{"formula": "one Cu adatom at the triangular-microfaceted B step of the Re(0001) surface", "xc": "PBEsol", "E_step − E_terrace (adatom at the lower step edge) [eV]": -0.474}
{"formula": "Zn adatom at a close-packed Ta(110) step", "xc": "RPBE", "E_step − E_terrace (adatom at the lower step edge) [eV]": -0.338}
{"formula": "one Pd adatom at the triangular-microfaceted B step of the Hf(0001) surface", "xc": "PBEsol", "E_step − E_terrace (adatom at the lower step edge) [eV]": -0.348}
{"formula": "isolated Ru adatom at the A-type step (square microfacet) of Pd(111)", "xc": "RPBE", "remark": "the adatom is metastable, as it's lower once it enters or rearranges the surface; the slab's magnetism may be an artefact", "E_step − E_terrace (adatom at the lower step edge) [eV]": -0.963}
{"formula": "Co adatom at a close-packed Nb(110) step", "xc": "r2SCAN+rVV10", "remark": "functionals disagree on its spin; the slab's magnetism may be an artefact", "E_step − E_terrace (adatom at the lower step edge) [eV]": -0.616}
{"formula": "one Sb adatom at the triangular-microfaceted B step of the Pt(111) surface", "xc": "PBEsol", "E_step − E_terrace (adatom at the lower step edge) [eV]": -0.526}
{"formula": "a single Mg adatom at an A step (with a square microfacet) of Rh(111)", "xc": "RPBE", "E_step − E_terrace (adatom at the lower step edge) [eV]": -0.803}
{"formula": "one Cr adatom at the triangular-microfaceted B step of the Al(111) surface", "xc": "r2SCAN+rVV10", "remark": "the adatom is metastable, as it's lower once it enters or rearranges the surface", "E_step − E_terrace (adatom at the lower step edge) [eV]": -0.901}
{"formula": "Au adatom at a close-packed Ni(100) step", "xc": "r2SCAN+rVV10", "E_step − E_terrace (adatom at the lower step edge) [eV]": -0.242}
{"formula": "a single W adatom at a B step (with a triangular microfacet) of Zr(0001)", "xc": "PBEsol", "remark": "the adatom is metastable, as it's lower once it enters or rearranges the surface", "E_step − E_terrace (adatom at the lower step edge) [eV]": -1.542}
{"formula": "isolated Ni adatom at the A-type step (square microfacet) of Mg(0001)", "xc": "RPBE", "remark": "the adatom is metastable, as it's lower once it enters or rearranges the surface", "E_step − E_terrace (adatom at the lower step edge) [eV]": -0.844}
{"formula": "isolated Ni adatom at the A-type step (square microfacet) of Cu(111)", "xc": "PBEsol", "E_step − E_terrace (adatom at the lower step edge) [eV]": -0.911}